First-principles data

InTlP2 (space group P-421m, tetragonal) by r²SCAN+rVV10 => bulk modulus B_0 36 GPa
InPt2Y2 (space group P4/mbm, tetragonal) by DFT-PBE => bulk modulus B_0 98 GPa
InMgLuSrSe5 (space group Cmc21, orthorhombic) by r²SCAN+rVV10 => bulk modulus B_0 58 GPa
SrEuFe4P4 (space group P4/mmm) by DFT-r2SCAN => bulk modulus B_0 63 GPa
GaCuSiSe4 (space group I-4, tetragonal) by r²SCAN+rVV10 => bulk modulus B_0 54 GPa
HfEuO3 (space group Imma, orthorhombic) by DFT-r2SCAN => bulk modulus B_0 172 GPa
Ni3ZnAl2 (space group P-3m1) by DFT-r2SCAN => bulk modulus B_0 174 GPa
CsCu2AuTe2 (space group C2/m) by r²SCAN+rVV10 => bulk modulus B_0 37 GPa
YMgTl (space group P-62m) by DFT-PBE => bulk modulus B_0 54 GPa
LuNiP (space group P63/mmc) by DFT-r2SCAN => bulk modulus B_0 140 GPa
Nb2TaTi (space group Fm-3m, cubic) by DFT-PBE => bulk modulus B_0 159 GPa
BeHgF4 (space group Fddd, orthorhombic) by r²SCAN+rVV10 => bulk modulus B_0 70 GPa
VW4C5 (space group R-3m) by DFT-r2SCAN => bulk modulus B_0 378 GPa
CuTiSi2 (space group P4/nmm, tetragonal) by DFT-r2SCAN => bulk modulus B_0 140 GPa
InBiO3 (space group Pna21, orthorhombic) by r²SCAN+rVV10 => bulk modulus B_0 111 GPa
GdB6 (space group Pm-3m) by DFT-r2SCAN => bulk modulus B_0 179 GPa; vs experiment: bulk modulus = 190 GPa (single crystal, 298 K, X-ray compression)
Ga4Mg (space group Cmmm, orthorhombic) by DFT-PBE => bulk modulus B_0 49 GPa
Cu2MgGd2 (space group P4/mbm, tetragonal) by DFT-r2SCAN => bulk modulus B_0 62 GPa
V2ZnC (space group P63/mmc) by DFT-r2SCAN => bulk modulus B_0 176 GPa
PdHf2 (space group I4/mmm, tetragonal) by DFT-PBE => bulk modulus B_0 135 GPa
CaCd2ZnPo4 (space group I-42m) by r²SCAN+rVV10 => bulk modulus B_0 34 GPa
hexagonal WC, without spin polarization by DFT-r2SCAN => bulk modulus B_0 405 GPa; vs experiment: WC (P-6m2): bulk modulus = 383 GPa (ceramic, hot-pressed, 2.8 wt% W2C, about 1% porosity)
RbAuO2 (space group Cmcm) by DFT-r2SCAN => bulk modulus B_0 32 GPa
FeMnGe4 (space group P4/nbm, tetragonal) by DFT-r2SCAN => bulk modulus B_0 77 GPa
GaPdHf (space group P-6m2, hexagonal) by DFT-PBE => bulk modulus B_0 135 GPa
BaAgF4 (space group I4/mcm, tetragonal) by DFT-r2SCAN => bulk modulus B_0 56 GPa
AgNiZr4 (space group I422, tetragonal) by DFT-r2SCAN => bulk modulus B_0 118 GPa
VMg4O5 (space group I4/m, tetragonal) by r²SCAN+U => bulk modulus B_0 171 GPa
CrVH (space group P4/nmm, tetragonal) by DFT-PBE => bulk modulus B_0 211 GPa
Au3BaKSb2 (space group R-3m, rhombohedral), without spin polarization by r²SCAN+rVV10 => bulk modulus B_0 29 GPa
Zn5Au4Ir (space group Amm2, orthorhombic) by DFT-r2SCAN => bulk modulus B_0 146 GPa
AlV2Ti2C3 (space group P3m1, trigonal) by DFT-r2SCAN => bulk modulus B_0 208 GPa